When Zn diffusion along the Σ13 (320)[001] symmetric tilt grain boundary in fcc Cu is calculated with r²SCAN (remark: this method missed its lab check; may depend on the cell's width), the migration barrier of the Zn interstitial or interstitialcy (along [2-30]) is 1.43 eV.

When interphase-boundary diffusion of Zn along coincidence-matched Cu(111)/O-terminated α-quartz SiO2(0001) (domain-matched at 4:1 surface unit cells, 0° twist, SiO2 carrying strains of 2.8% and 2.8%) is calculated with r²SCAN (remark: this method missed its lab check; an idealized interface; may depend on the cell's width), the migration barrier of the Zn interstitial or interstitialcy (along [-101]) is 0.78 eV and the migration barrier of the Zn interstitial or interstitialcy (along [1-21]) is 0.78 eV.